1. trigonal Al2 As1 Ga2 In2 Sb5 [P3m1], far configuration: GGA-PBEsol lattice constant a 8.776 angstrom, c 10.71 angstrom, d_min(As–As) 6.159 angstrom
2. (10-10)-oriented hexagonal Co1 Si1 Ti1 surface [P-62m], thickness t = 20.9 Å: r²SCAN WF 3.96 eV
3. (10-10)-oriented trigonal Ni1 Pd5 surface [P-3m1], thickness t = 9.6 Å: LDA (remark: doubtful) WF 5.22 eV
4. (110)-oriented tetragonal ordered Ga0.5Al0.5P surface [I-42d], thickness t = 3.9 Å: HSE06@PBE E_vac − E_CBM 3.47 eV
5. (110)-oriented silicon surface, slab thickness 7.7 Å, H-passivated: GGA-PBEsol slab thickness between the outermost non-H nuclei 5.725 angstrom, smallest separation between two non-hydrogen atoms 2.341 angstrom
6. (010)-oriented orthorhombic Ni1 Pd1 Si2 surface [Pmc2_1], thickness t = 11.7 Å: GGA-PBE mean density of states in a window of roughly ±0.2 eV centred on E_F 0.477 states/eV per atom
7. tetragonal ordered Hf0.5Zr0.5GeO4 [I-4], point defect Zr_{Ge} (q = 0) (site 1 of 2), 24-atom supercell: GGA-PBEsol average outward displacement of the defect's nearest neighbors 0.185 angstrom, largest host-atom relaxation distance 0.189 angstrom
8. BaPbS2 [R-3m]: GGA-PBEsol lowest optical phonon frequency at Γ (imaginary shown as negative) 45.30 cm^-1
9. chalcostibite CuSbS2 [Pnma], (100) surface, 9.0 Å film: r²SCAN specific surface energy 0.46 J m⁻²
10. tetragonal Mg1 O2 Pb1 [P4mm], 2D form, 2-layer stack: rev-vdW-DF2 (remark: doubtful) E_vac − E_CBM 2.80 eV
11. CaCdBiF [P4/nmm], Sn substituting for Bi, 1 in 8: r²SCAN substitution energy E_sub 0.20 eV
12. CoCl2, sheet: optB86b-vdW E_vac − E_CBM 6.23 eV